formula & system & method & remark & energy of the heaped or upright form less the flat-lying form [eV] \\
\hline
cluster of 3 Cu atoms on the 2×1-reconstructed Ge(100) surface with one H adsorbed on each dimer atom & adsorbed without reacting with the surface & r²SCAN+rVV10 & this method missed its lab check; rests on an intact structure that is metastable against reacting with the surface; the flat form isn't level & 0.00 \\
indium cluster containing 5 atoms on alpha-cristobalite SiO2(101), single silanol density 4.9 per nm² & adsorbed without reacting with the surface & rev-vdW-DF2 & the same calculation in r2SCAN+rVV10 missed its lab check; the flat form isn't level & -0.06 \\
supported Pd_3 cluster on bare α-Al2O3(0001) & adsorbed without reacting with the surface & rev-vdW-DF2 & the same calculation in r2SCAN+rVV10 missed its lab check; the heaped form may be barely stable, or a saddle; the flat form isn't level & 0.28 \\
MgO(100)-supported Sn_6 cluster (bare support) & adsorbed without reacting with the surface & HSE06+D3(BJ)//r²SCAN+rVV10 & the same calculation in r2SCAN+rVV10 missed its lab check; the flat form isn't level & -0.61 \\
Rh_n cluster (n = 3) adsorbed on a 1T-phase PtSe2 monolayer & adsorbed without reacting with the surface & rev-vdW-DF2 & the same calculation in r2SCAN+rVV10 missed its lab check; rests on an intact structure that is metastable against reacting with the surface; the flat form isn't level & 0.36 \\
Sn_2 on NH-terminated TiN(111), NH filling every site of the next N layer & adsorbed without reacting with the surface & RPBE & the same calculation in r2SCAN+rVV10 missed its lab check; an idealized termination & 0.26 \\
rhodium cluster containing 4 atoms, supported on copper(111) & adsorbed without reacting with the surface & r²SCAN+rVV10 & this method missed its lab check & 1.59 \\
ZrN(100)-supported Pt_5 cluster (bare support) & adsorbed without reacting with the surface & r²SCAN+rVV10 & this method missed its lab check; a larger cell may hold a lower, longer shape & 0.64 \\
Co_4 on single-layer WSe2 & adsorbed without reacting with the surface & r²SCAN+rVV10 & this method missed its lab check; rests on an intact structure that is metastable against reacting with the surface; the flat form isn't level & -0.42 \\
rhodium cluster containing 2 atoms, supported on ruthenium(0001) & adsorbed without reacting with the surface & RPBE & the same calculation in r2SCAN+rVV10 missed its lab check & 2.64 \\
a 4-atom Co cluster on bare β-Si3N4(0001) & unreacted with the surface & rev-vdW-DF2 & the same calculation in r2SCAN+rVV10 missed its lab check; an atom lies within the surface; the surface is metastable, as it has a lower form & 0.39 \\
AlN(10-10)-supported Rh_4 cluster (bare support) & adsorbed without reacting with the surface & r²SCAN+rVV10 & this method missed its lab check; a larger cell may hold a lower, longer shape & 0.11 \\
iridium cluster containing 6 atoms, supported on tungsten(110) & adsorbed without reacting with the surface & r²SCAN+rVV10 & this method missed its lab check & 3.62 \\
a 4-atom Ag cluster on bare monoclinic HfO2(-111) & unreacted with the surface & HSE06+D3(BJ)//r²SCAN+rVV10 & the same calculation in r2SCAN+rVV10 missed its lab check & 0.18 \\
3-atom Pd cluster on single-layer hexagonal BN & adsorbed without reacting with the surface & DFT-PBEsol & the same calculation in r2SCAN+rVV10 missed its lab check & -0.41 \\
molybdenum cluster containing 6 atoms, supported on rhodium(111) & adsorbed without reacting with the surface & r²SCAN+rVV10 & this method missed its lab check; the program warned about an electronic state; the slab's magnetism may be an artefact & 0.80 \\